Task: estimate the PBEsol on rescaled r²SCAN geometries result for an isolated [111] nanowire with a diameter of 0.99 nm, made of Au (gold) [Fm$\bar{3}$m] (31 atoms in one repeat length).
Answer: electronic density of states at the Fermi energy, N(E$_{F}$) 0.415 states/(eV atom)

Q: What does r²SCAN give for an O atom (bonded to 4 In; 3.00 Å from the defect) at interstitial H (charge -1; as a hydroxyl; nearest metals In at 2.4 Å, In at 2.5 Å, In at 2.9 Å, Ga at 2.9 Å and Ga at 3.3 Å) in amorphous 3:1:1 indium-gallium-zinc oxide (remark: such values missed their lab check; a learned potential made the glass; metals trap two of the electrons, and in HSE06 such forms are almost never as stable as charge +1)?
A: The nuclear quadrupole coupling constant C_Q of ¹⁷O is 4.16 MHz and the η$_{Q}$ is 0.29.

Q: What does optB88-vdW//r²SCAN+rVV10 give for the reaction HfCp(NMe2)3 → C11H22HfN3* + H* (by C-H scission; HfCp(NMe2)3 = (cyclopentadienyl)tris(dimethylamido)hafnium) at a full inhibitor layer of diethyl sulfide (bound by Et2S → C4H9S* + ½ H2; 2.7 per nm²) on bare Cu(111) (1.48 nm² cell) (remark: not checked against measurements; a product has no bond to the surface, and might desorb)?
A: The reaction energy from the separated reactants to the adsorbed products is 0.33 eV.

Task: estimate the B2GP-PLYP-D3(BJ)//ωB97X-D3(BJ) result for the gas-phase dissociative ionization e⁻ + SnH(OMe)3 → Sn(OMe)3⁺ + H + 2 e⁻ (remark: not checked against measurements).
Answer: thermodynamic energy threshold E$_{thr}$ at 0 K 10.42 eV

Q: What does RPBE on r²SCAN geometries give for chlorine on the nitrogen sublattice at the γ$_{us}$ configuration for (110) slip by 1/2[1$\bar{1}$0] in TiN (titanium(III) nitride) [Fm$\bar{3}$m] (remark: not checked against measurements)?
A: The ΔE$_{seg}$ (site adjacent to the fault plane, nearest position, negative = segregation favored) is -0.825 eV.

Task: estimate the PBE0-D3(BJ)//ωB97X-D3(BJ) result for gaseous HfF(NH3) (name: amminefluorohafnium) (remark: not checked against measurements; a ground state's spin is unsure; more diffuse functions might bind the anion more).
Answer: EA_ad 0.21 eV and anion VDE 0.22 eV

Task: estimate the B3LYP-D4/C-PCM result for the intermediate in the aqueous oxidation of the Si-Ge bond of Si(OSiH3)2(GeH3)-GeH3 (a cluster model of SiGe under its native oxide) by H2O2 (3 further explicit waters, etchant at 1 mol/L, multistep oxidation; at this point: adduct).
Answer: distance between the central Si and the leaving Ge 2.412 Å

Q: What does PBEsol give for the band of the Si-O stretch of OH bonded to Si (mixed with the bend of OH bonded to Si; motion of the slab's own bonds; the higher in wavenumber of 2 such; one mode per cell) at the reacting site after the step O-H* + O-HfCl3* → (O)2HfCl2* + HCl (earlier: HfCl4 binds at O-H and loses Cl as HCl) on amorphous SiO$_{2}$ slab bearing 4.1 OH per square nanometer of surface (computational cell 1.5 nm² in area) (remark: one small patch, and a learned potential made the glass; the product may have lower forms)?
A: The average interatomic distance in the bonds that stretch is 1.608 Å.

Task: estimate the r²SCAN result for interstitial K in a-SiN:H with 20 at.% H (midgap Fermi level) (remark: not checked against measurements; the glass is a bond-switching model; the guest binds to a flaw of the glass in some cells).
Answer: most stable charge state 1 e

Task: estimate the rev-vdW-DF2//r²SCAN+rVV10 result for initially clean W(110) after adsorption of 1.2 H atoms per nm² (periodic surface cell, 0.85 nm² in area) (remark: r2SCAN+rVV10 missed its lab check on level shifts).
Answer: work function (WF) 4.98 eV and ΔΦ relative to the unmodified surface -0.02 eV

Task: estimate the r²SCAN+rVV10 result for the reaction MoOF4 → MoOF3* + F* at a full inhibitor layer of acetic acid (bound by AcOH + OH* → C2H3O2* + H2O; 5.4 per nm²) on amorphous Al$_{2}$O$_{3}$ surface bearing 7.2 OH groups per nm² (1.11 nm² of surface per supercell) (remark: an unconfirmed saddle; one patch of a glass that a learned potential made; the reference layer relaxed to a lower form; the slab has a lower form).
Answer: Bader charge of the reacting Al atom at the transition state 2.59 e, Bader charge of the reacting O atom at the transition state -1.45 e and Bader charge of the reacting F atom at the transition state -0.91 e

Q: What does scalar-relativistic Hartree-Fock give for an isolated pair of neutral S and Cu atoms (lowest electronic state found, relative to the separate atoms) (remark: not checked against measurements)?
A: The V(r = 1.1 Å) is 37.69 eV, the V(r = 1.2 Å) is 24.46 eV, the V(r = 1.3 Å) is 15.71 eV, the V(r = 1.4 Å) is 9.681 eV, the V(r = 1.5 Å) is 5.652 eV and the V(r = 1.6 Å) is 2.984 eV.

Task: estimate the optB88-vdW//r²SCAN+rVV10 result for the reaction Mo(CO)5* + H2 → Mo(CO)4(H2)* + CO on Cu2O(100) with 5.6 bridging OH per nm² (a model of copper's native oxide), carrying the product of Mo(CO)6 → Mo(CO)5* + CO (1.43 nm² cell) (remark: not checked against measurements; a lower path may exist; the ligand could probably leave far faster unaided).
Answer: E$_{TS}$ − E$_{IS}$, with the adsorbed state as initial state (IS) 1.23 eV and ΔE$_{TS}$ (vs. separated reactants) 1.13 eV

Task: estimate the LAK on r²SCAN geometries result for an In atom (neighbours O at 1.97, 2.09, 2.10, 2.23 and 2.33 Å; nearest metal In at 3.13 Å; 2.97 Å from the defect) at interstitial H (charge 0; as H on metal; nearest metals Zn at 1.8 Å, In at 2.4 Å, Ga at 2.7 Å, In at 3.0 Å and Ga at 3.1 Å) in amorphous 10:1:1 indium-gallium-zinc oxide (remark: a learned potential made the glass; the isotropic part lacks core polarization; this form is never the stable one in HSE06).
Answer: ¹¹⁵In isotropic hyperfine coupling constant -26.5 MHz, ¹¹⁵In hyperfine coupling tensor principal component (smallest in magnitude) -25.1 MHz, intermediate-magnitude principal value of the ¹¹⁵In hyperfine tensor -26.0 MHz and ¹¹⁵In hyperfine interaction along the principal axis of strongest coupling -28.2 MHz

Q: What does HSE06-D3//r²SCAN+rVV10 give for SiMe4 adsorbed on hydroxylated monoclinic ZrO2(-111), with 4.5 bridging OH per nm² (coverage 0.75 per nm², intact) (remark: not checked against measurements)?
A: The E$_{ad}$ (negative values indicate attraction to the surface) is -0.76 eV.

Q: What does r²SCAN give for a Zn atom (bonded to 4 O; 3.21 Å from the defect) at interstitial H (charge -1; as H on metal; nearest metals Zn at 1.6 Å, Zn at 1.7 Å, Zn at 3.0 Å, Ga at 3.1 Å and Zn at 3.2 Å) in InGaZnO$_{4}$ in the amorphous phase (remark: not checked against measurements; a learned potential made the glass; usually not the lowest form at this charge; without the cell's charged background, about 0.2 eV higher per unit of positive charge; with the core hole its sign may differ)?
A: The ΔE$_{B}$(Zn 1s, initial state) with respect to the pristine-film Zn average is -0.10 eV and the initial-state chemical shift of the Zn 1s XPS binding energy from the same atom's defect-free value is -0.11 eV.

Q: What does r²SCAN give for an O atom (bonded to 2 In, 1 Ga and 1 Zn; 2.71 Å from the defect) at an O vacancy holding two H (charge 0; as two H on metals; the missing O was bonded to 2 In and 1 Zn; nearest metals In at 2.1 Å, In at 2.1 Å, Zn at 2.2 Å, In at 3.2 Å and Zn at 3.2 Å) in amorphous 5:1:3 indium-gallium-zinc oxide (remark: not checked against measurements; a learned potential made the glass; with the core hole its sign may differ)?
A: The ΔE$_{B}$(O 1s, initial state) with respect to the pristine-film O average is 0.66 eV and the initial-state chemical shift of the O 1s XPS binding energy from the same atom's defect-free value is -0.52 eV.

Task: estimate the r²SCAN+rVV10 result for polar orthorhombic HfO$_{2}$ whose cation sites are 6.25% Y and 6.25% Sc, with 3.12% of the O sites vacant to compensate (0 GPa, Hf$_{28}$Y$_{2}$Sc$_{2}$O$_{62}$ quasirandom supercell, single configuration, single domain, 1-axis on the long axis, 3-axis on the polarization vector as defined from cubic fluorite) (remark: not checked against measurements).
Answer: piezoelectric coefficient d$_{33}$ -1.7 pm/V, piezoelectric coefficient d$_{31}$ -1.0 pm/V, piezoelectric coefficient d$_{32}$ -2.2 pm/V, piezoelectric coefficient d$_{15}$ -0.6 pm/V, piezoelectric coefficient d$_{24}$ 7.2 pm/V and effective thin-film piezoelectric constant d33,f, clamped in plane, along c -2.73 pm/V

Q: What does rev-vdW-DF2 give for CH$_{3}$CHO/Ru(10$\bar{1}$5) (remark: this method missed its lab check)?
A: The adsorption energy, with more negative values meaning stronger binding is -1.77 eV and the ΔE$_{f}$ (vs. CH$_{4}$(g), H$_{2}$O(g), H$_{2}$(g)) is 0.78 eV.

Task: estimate the rev-vdW-DF2 result for I substituting for one Si atom at a depth of 3.8 Å in Co/Si-terminated CoSi$_{2}$(110).
Answer: I z-coordinate relative to the top atoms of the clean slab (positive towards vacuum) -3.71 Å, off-centre displacement of the iodine atom 0.11 Å, shortest d(I–Co) 2.38 Å, shortest d(I–Si) 2.80 Å, Bader net atomic charge Q(I) 0.00 e and maximum relaxation distance of any host atom 0.28 Å

Q: What does r²SCAN give for an O atom (bonded to 2 Ga and 1 Zn; 3.70 Å from the defect) at interstitial H (charge +1; as a hydroxyl; nearest metals Zn at 2.3 Å, Ga at 2.4 Å, Zn at 2.6 Å, Zn at 2.8 Å and Ga at 3.1 Å) in amorphous Ga-Zn-O with Ga:Zn = 2:1 (remark: such values missed their lab check; a learned potential made the glass)?
A: The nuclear quadrupole coupling constant C_Q of ¹⁷O is 5.30 MHz and the η$_{Q}$ is 0.73.

Task: estimate the HSE06 on r²SCAN geometries result for an O atom (bonded to 2 In and 1 Ga; 2.60 Å from the defect) at interstitial H (charge -1; as H on metal; nearest metals In at 1.9 Å, In at 2.0 Å, Zn at 2.5 Å, Ga at 2.7 Å and Zn at 3.1 Å) in amorphous 2:2:1 indium-gallium-zinc oxide (remark: such values missed their lab check; a learned potential made the glass; usually not the lowest form at this charge; includes a lasting rearrangement of the glass).
Answer: nuclear quadrupole coupling constant C_Q of ¹⁷O 5.16 MHz

Q: What does PBEsol give for Hf2GaSb3 [P-4m2] (r2SCAN structure)?
A: The a-axis ρ₀λ figure of merit in the constant-mean-free-path approximation is 15.1 ×10⁻¹⁶ Ω m², the ρλ along the c axis at constant λ is 67.1 ×10⁻¹⁶ Ω m² and the resistivity times electron mean free path (same λ for all states, from the directional mean of the conductivity) is 20.4 ×10⁻¹⁶ Ω m².

Task: estimate the r²SCAN+rVV10 result for hydroxylated MgO(111), with 13.1 bridging OH per nm², after replacing 1.1 OH per nm² by Cl (0.92 nm² cell) (remark: from a provisional projection).
Answer: ICOHP(Cl-Mg), mean for added Cl bonded to 3 Mg -0.92 eV and average Cl–Mg ICOBI of added Cl atoms coordinated to 3 Mg 0.11